the reaction SiI* → I* + Si* on Si-terminated hexagonal MoSi2(10-11); rev-vdW-DF2 (remark: the barrier may be too low, as DFT didn't follow the whole path); TS Si···I distance (bond cleavage) 2.99 angstrom; magnitude of the TS imaginary frequency with the slab atoms held fixed 24 1/cm; net Bader charge of the adsorbate at the transition state -0.27 e; change in forward activation energy on including zero-point energy -0.01 eV
reaction cyclo[C(CH2CH3)(SiI3)CHCHCHCH]* → cyclo[C(CH2CH3)(SiI2)CHCHCHCH]* + I* on Si-terminated CoSi2(111); rev-vdW-DF2; TS Si···I distance (bond cleavage) 2.95 angstrom; magnitude of the TS imaginary frequency with the slab atoms held fixed 32 1/cm; net Bader charge of the adsorbate at the transition state -0.14 e; change in forward activation energy on including zero-point energy -0.03 eV
dissociation of adsorbed SiH2I into adsorbed SiH2 and I on Mo(110); rev-vdW-DF2 (remark: the saddle is mainly another motion than the bond's breaking); TS Si···I distance (bond cleavage) 2.50 angstrom; magnitude of the TS imaginary frequency with the slab atoms held fixed 30 1/cm; net Bader charge of the adsorbate at the transition state -0.45 e; change in forward activation energy on including zero-point energy -0.01 eV
the reaction SiHI* → SiH* + I* on Ru/Si-terminated CsCl-type RuSi(110); rev-vdW-DF2 (remark: the saddle is mainly another motion than the bond's breaking); TS Si···I distance (bond cleavage) 2.63 angstrom; magnitude of the TS imaginary frequency with the slab atoms held fixed 21 1/cm; net Bader charge of the adsorbate at the transition state 0.18 e; change in forward activation energy on including zero-point energy -0.01 eV
SiI3N(CH3)2_ads → SiI2N(CH3)2_ads + I_ads on silicon-terminated NbSi2(10-12); rev-vdW-DF2 (remark: further bonds break past the saddle); TS Si···I distance (bond cleavage) 2.88 angstrom; magnitude of the TS imaginary frequency with the slab atoms held fixed 5 1/cm; net Bader charge of the adsorbate at the transition state -0.56 e; change in forward activation energy on including zero-point energy -0.01 eV
surface reaction SiHI2* → SiHI* + I* on the Si-terminated MnP-type RhSi(011) surface (axes b < a < c); rev-vdW-DF2; TS Si···I distance (bond cleavage) 2.71 angstrom; magnitude of the TS imaginary frequency with the slab atoms held fixed 36 1/cm; net Bader charge of the adsorbate at the transition state 0.12 e; change in forward activation energy on including zero-point energy -0.01 eV
SiH2I2* → SiH2I* + I* step on the Ni-terminated δ-Ni2Si(100) slab (axes b < a < c); rev-vdW-DF2 (remark: it probably has a faster way to split); TS Si···I distance (bond cleavage) 3.68 angstrom; magnitude of the TS imaginary frequency with the slab atoms held fixed 42 1/cm; net Bader charge of the adsorbate at the transition state -0.19 e; change in forward activation energy on including zero-point energy 0.00 eV
SiI2N(C(CH3)(NCH3))(CH3)* → SiIN(C(CH3)(NCH3))(CH3)* + I* on the Co/Si-terminated CoSi(100) surface; rev-vdW-DF2 (remark: the saddle has no imaginary mode on a rigid slab); TS Si···I distance (bond cleavage) 3.03 angstrom; net Bader charge of the adsorbate at the transition state -0.65 e; change in forward activation energy on including zero-point energy -0.02 eV